DFT results

pyrite-type OsS2 by LAK → formation energy -0.44 eV per atom; vs observed: formation enthalpy = -147 kJ/mol
ordered Hf0.5Ti0.5Te2 (space group P-3m1, no. 164) by PBE+D3(BJ) (remark: without LO-TO splitting) → highest zone-center phonon 271 cm⁻¹
HfO8V2W (space group P2, no. 3) by PET-OMat-S (machine-learned potential) → volume 13.0 Å³ per atom
ordered Ta0.5Nb0.5C (space group P-1, no. 2) by DFT (PBEsol) → lattice constant a 3.144 Å, lattice constant b 5.442 Å, lattice constant c 5.448 Å, density 11.26 g/cm³, mean distance to the nearest neighbour 2.216 Å